Computed values

When TaNbN2 in P-6m2 (P-6m2 order with 25% unlike pairs) is calculated with DFT-PBE, the density of states within about 0.4 eV of the Fermi level is 0.186 states/eV per atom. When WMo<sub>3</sub>S<sub>8</sub> in Imm2, orthorhombic is calculated with r2SCAN+rVV10, the formation energy is -1.0 eV per atom. We ran r2SCAN+rVV10 on MnBe<sub>12</sub> in I4/mmm, tetragonal and found that its net magnetic moment is 0.1 μB per atom. When In<sub>3</sub>As<sub>2</sub>Sb in I-4m2, tetragonal is calculated with DFT-PBE, the mean distance to the nearest neighbour is 2.717 Å, the lattice constant a is 4.475 Å, the lattice constant c is 18.91 Å and the mean distance from the In site to its 4 nearest neighbours is 2.738 Å. We ran PET-MAD-S 1.6 (machine-learned potential) on MoTi<sub>4</sub>C<sub>2</sub>N<sub>3</sub> in R3m, rhombohedral and found that its volume is 10 Å³ per atom. We ran DFT-PBEsol on NbSiCSn in P3m1 and found that its volume is 18 Å³ per atom. When InCu<sub>2</sub>ScO<sub>4</sub> in C2/m, monoclinic ((001) in-plane biaxial strain of -2.25%) is calculated with DFT-PBEsol, the energy relative to the unstrained cell is 9.907 meV/atom and the mean in-plane stress, positive in tension is -5.248 GPa. We ran PET-OMat-S+D3(BJ) (machine-learned potential) on TiZr<sub>2</sub>HfO<sub>8</sub> in P-42m, tetragonal ((001) in-plane biaxial strain of -1.5%) and found that its energy relative to the unstrained cell is 6.294 meV/atom and its mean in-plane stress, positive in tension is -6.262 GPa.